Computed values

Crystal & Symmetry & System & Method & Result \\
\hline
dimolybdenum nitride & No. 141 & - & r2SCAN & mean Bader charge of Mo 0.79 e; mean Bader charge of N -1.57 e \\
random bcc Mo0.917Nb0.083 alloy & - & - & r2SCAN & mean Bader charge of Mo -0.06 e; mean Bader charge of Nb 0.66 e \\
polar o-phase of Hf0.5Zr0.5O2 (space group Pca2_1) doped with Mo at 12.5% of cation sites and charge-balanced by vacancies on 6.25% of cation sites & - & zero stress, one Zr14Hf12Mo4O64 special quasirandom structure (SQS) & r²SCAN+rVV10 & mean Bader charge of Mo 2.88 e; mean Bader charge of Hf 2.72 e; mean Bader charge of Zr 2.69 e; mean Bader charge of O -1.28 e \\
molybdenum phosphide & No. 187 & - & r2SCAN & mean Bader charge of Mo 0.76 e; mean Bader charge of P -0.76 e \\